Simulation summary

With rev-vdW-DF2//r2SCAN+rVV10, we obtain for the reaction O-SbCl2* + Sb(SiMe3)3 → O-SbCl(Sb(SiMe3)2)* + SiMe3Cl (ligand swap with a co-reactant; following O-H* + SbCl3 → O-SbCl2* + HCl; the grafted Sb is bonded to one O of the surface) on α-cristobalite SiO2(101) with 4.9 single Si-OH groups per nm² (1.63 nm² slab cell) (remark: not checked against measurements) an Ea from the adsorbed state of 0.83 eV, a ΔETS with reactants at infinite separation as reference of -0.13 eV, a reverse activation energy from the adsorbed products of 1.42 eV and an overall activation energy, largest rise from any state to a later one, with desorption included of 0.83 eV. Calculations on Ir(CH2CHCH2)3 adsorbed on Ir(111) precovered with 3.7 NH per nm² (1.61 nm² cell) with r2SCAN+rVV10//rev-vdW-DF2 (remark: the same calculation in rev-vdW-DF2 missed its lab check on clean surfaces; the layer rearranges into a lower form than its reference; the search may have missed a lower arrangement of the layer) yield a chemisorption or physisorption energy (negative if bound) of -1.08 eV. Calculations on La_In in c-In2O3 (In site with C2 symmetry, charge state +2) with HSE06 hybrid DFT yield an interatomic separation r(La-O) for the 2 O atoms closest to La of 2.30 Å, a longitudinal force constant ΦL(La–O) for the 2 O atoms nearest to La of 6.9 eV/Å², a 3rd to 4th shortest La–O interatomic distance of 2.32 Å, a La–O bond-stretching force constant k (3rd–4th closest O atoms) of 5.7 eV/Å², a La–O distance (5th to 6th nearest O atoms) of 2.33 Å and a La–O stretching force constant for the 5th to 6th nearest O atoms of 6.7 eV/Å². Calculations on the reaction NH* + O* → OH* + N* on Al/Ru-terminated RuAl(110) with r2SCAN+rVV10//rev-vdW-DF2 (remark: the same calculation in rev-vdW-DF2 missed its lab check; the slab's lower magnetic state isn't used) yield an activation energy Ea (reference: reactants adsorbed separately) of 1.60 eV. Calculations on N2H4 adsorption on GaN(0001) covered by OH on 0.75 and H2O on 0.25 of the top Ga atoms (intact molecule, surface coverage 0.95 nm^-2) with HSE06-D3//r2SCAN+rVV10 (remark: not checked against measurements; the slab has an unscreened polarization field; the surface is metastable, as it has a lower form; at best metastable, as a reacted form is lower in r2SCAN+rVV10) yield an E_slab+ads − E_slab − E_ads,free of -0.84 eV. With HSE06 hybrid DFT, we obtain for a nearest-neighbor Sc_Zr–Nb_Zr pair in monoclinic ZrO2 [P2_1/c] (charge +1, spin 1/2, about C1 symmetry, nucleus: O with 3 Zr at 2.06 to 2.23 Å, 2.61 Å from the atom with the most spin) (remark: a lower, rearranged state exists) a p-orbital spin population in the atom's PAW sphere of 0.073 electrons. Calculations on the reaction Y* + F* + HNMe2(g) → Y(NMe2)* + HF(g) at a top Y atom (originally bonded to 3 O and 3 F) on F-covered bixbyite Y2O3(111) with 3.1 F atoms per nm² (lateral cell area of 1.94 nm²) with r2SCAN+rVV10 (remark: not checked against measurements) yield a ligand-uptake reaction energy of 2.02 eV. With rev-vdW-DF2, we obtain for adsorbed F on Si-terminated tetragonal WSi2(112) (adsorbate density 9.7 F nm⁻² (8/cell), lowest-energy position of the weakest-bound atom, remaining adsorbates on the surface) (remark: metastable, as a structure with another adatom moved lies lower) a largest atomic displacement in the host lattice caused by all the cell's fluorine atoms together of 1.00 Å and a substrate distortion energy E_dist per cell from all fluorine atoms combined of 3.37 eV. Calculations on Pd_Zr in ordered Hf0.5Zr0.5O2 [P-1] (ordered alloy) with r2SCAN with HSE06 band edges (remark: less sure for a partly filled d or f shell; a charge may not be stable; the host's gap may be too narrow) yield a (0/−) CTL above the VBM of 2.46 eV, a (0/−) CTL below the CBM of 2.92 eV, a (−/2−) CTL above the VBM of 2.53 eV and a (−/2−) CTL below the CBM of 2.85 eV. With r2SCAN meta-GGA, we obtain for an O atom (bonded to 2 Ga and 1 Zn; 2.81 Å from the defect) at interstitial H (charge -1; as H on metal; nearest metals Ga at 1.5 Å, Zn at 2.1 Å, Ga at 2.5 Å, Ga at 2.8 Å and Ga at 2.9 Å) in amorphous Ga-Zn oxide (Ga:Zn = 5:1) (remark: such values missed their lab check; a learned potential made the glass; usually not the lowest form at this charge) a ¹⁷O NMR quadrupolar coupling parameter C_Q of 5.96 MHz and an asymmetry ηQ of the quadrupole coupling tensor of 0.10. With r2SCAN on HSE06 geometries, we obtain for Mo_i in 4H-SiC (4H polytype, charge +2, spin 1, about Cs symmetry, nucleus: Si with 4 C at 1.76 to 2.04 Å and 1 Mo at 2.24 Å, 2.24 Å from the atom with the most spin, mean of 2 alike) (remark: the ground state is unsure; the isotropic part lacks core polarization) a Fermi-contact hyperfine coupling a for silicon-29 of 13.1 MHz and a ²⁹Si dipolar hyperfine coupling T (A∥ = a_iso + 2T) of 1.08 MHz. With binary-encounter-Bethe (BEB) theory on G0W0 levels//ωB97X-D3(BJ), we obtain for gaseous Sn(tBu)(NMe2) (name: (tert-butyl)(dimethylamido)tin) (remark: this method missed its lab check) a σ_max (total electron-impact ionization) of 25.6 Å². With optB88-vdW//rev-vdW-DF2, we obtain for the reaction MoHCp(CO)3* → MoH(cyclo[CCHCHCHCH])(CO)3* + H* on Mo(110) precovered with 1.7 (Cp) per nm² (simulation cell of 1.75 nm² in the surface plane) (remark: the same calculation in rev-vdW-DF2 missed its lab check on clean surfaces' barriers; an adsorbed state may be short-lived; it may split as it lands; the barrier may be too high, as the path starts above the reactants' lowest state) a forward barrier Ea,fwd, referenced to the adsorbed reactant of 1.82 eV. With PBE0-D3(BJ)//ωB97X-D3(BJ), we obtain for the protolytic elimination of HCl from TaCl3I2 + HI to form TaCl2I3 in the gas phase (remark: the same calculation in ωB97M-V missed its lab check on activation energies) a ΔH‡(298 K) relative to separated reactants on the singlet surface of 14.3 kJ/mol. With LAK on r2SCAN geometries, we obtain for an O atom (bonded to 2 In and 2 Zn; 3.70 Å from the defect) at interstitial H (charge +1; as a hydroxyl; nearest metals Zn at 2.4 Å, Zn at 2.5 Å, Zn at 2.5 Å, Zn at 2.7 Å and In at 3.2 Å) in amorphous multicomponent oxide with In, Ga and Zn cations in a mole ratio of 1:1:4 (remark: such values missed their lab check; a learned potential made the glass) a ¹⁷O NMR quadrupolar coupling parameter C_Q of -2.54 MHz. With r2SCAN+rVV10, we obtain for Ge(100)-(2×1)-H with H–Ge–Ge–H dimers, after uptake of 12.5 O per nm² (lateral cell area of 1.28 nm²) (remark: a rebuilt layer, which a real surface needn't reach; from a provisional projection) an initial mean ICOHP of intact Ge–Ge backbonds, surface Ge later bonded to 3 added O of -5.22 eV and a mean ICOHP per intact Ge–Ge back bond in the modified surface, surface Ge carrying 3 added O of -5.52 eV.